Simulation summary

Compound & Symmetry & Functional & Remark & Highest optical phonon frequency at Γ [cm^-1] \\
\hline
MgLi6Zn & P4/mmm & PET-OMAD-S (machine-learned potential) & without LO-TO splitting & 377 \\